MgTi2N (space group C2/m, #12) by WC (remark: doubtful: it includes the strain energy of another functional's geometry) => formation energy -1.12 eV/atom